Simulation summary

r²SCAN predicts that URh2Ge2 in P4/nmm (remark: not the ground state) has a net magnetic moment μ of 0.5 μB per atom.
r²SCAN gives Fe<sub>3</sub>GaSi<sub>2</sub> in P6/mmm a net magnetic moment μ of 0.8 μB per atom.
r²SCAN predicts that a Fe<sub>3</sub>Co<sub>4</sub>(001) slab in I4/mmm (9.8 Å thick film) has a net magnetic moment μ of 2.2 μB per atom.
GGA-PBEsol gives a Fe<sub>3</sub>Co<sub>2</sub>Pt(10-10) slab in P-3m1 (14.0 Å thick film) (remark: doubtful: the cells may differ in a second way, such as a distortion that only some of them made, so their differences needn't come from the stated change) a net magnetic moment μ of 2.0 μB per atom.
BEEF-vdW gives Cu<sub>2</sub>Ni<sub>3</sub>Pd<sub>2</sub> in Cm a net magnetic moment μ of 0.3 μB per atom.
HSE06 predicts that a Ru<sub>2</sub>Co<sub>3</sub>Ni(11-20) slab in P3m1 (7.8 Å thick film) (remark: doubtful: the cells may be in different spin or electronic states, so their differences needn't come from the stated change) has a net magnetic moment μ of 1.3 μB per atom.
r²SCAN gives a CoNiB(010) slab in Fdd2 (4.6 Å thick film) a net magnetic moment μ of 0.4 μB per atom.
HSE06 predicts that a Fe<sub>2</sub>Ir(001) slab in Cmcm (4.0 Å thick film) (remark: not the ground state) has a net magnetic moment μ of 2.3 μB per atom.